First-principles data

crystal & space group & theory & result \\
\hline
tetragonal Sc$_5$HfRh$_4$ & P4/mmm & DFT (r2SCAN) & magnetic moment per atom 0.00 μB/atom \\
tetragonal BaNi$_2$SnSb & P4/nmm & DFT (r2SCAN) & volume per atom 21.9 Å^3/atom \\
tetragonal Ag$_4$ZrF$_{10}$ & I4/m & DFT (r2SCAN) & K$_0$ 87 GPa \\
monoclinic LiInSi$_2$O$_6$ & C2/c & DFT (r2SCAN) & CBM effective mass 0.48 m_e \\
monoclinic Au$_8$AlSn$_2$ & C2/m & DFT (r2SCAN) & lightness in the CIE L*a*b* color space 90; a* -2; colour coordinate b* 4; chroma in the CIE L*a*b* colour space 5 \\
NbWSi & Pnma & DFT (r2SCAN) & lightness in the CIE L*a*b* color space 78; a* 0.00; colour coordinate b* 1; chroma in the CIE L*a*b* colour space 1 \\
BaCuNiF7 & C2 & r2SCAN+U & ratio of bulk modulus to shear modulus 2.06; longitudinal sound velocity v$_L$ 4.74 km s⁻¹; shear-wave speed c$_s$ 2.57 km s⁻¹; Debye sound velocity v$_D$ 2.87 km s⁻¹; Θ$_D$ 366 K; glass limit of κ$_{lat}$ 1.0 W/(m K) \\
rhombohedral CsBiCo$_2$Br$_8$ & R$\bar{3}$ & r2SCAN+U+rVV10 & volume per atom 32.3 Å^3/atom \\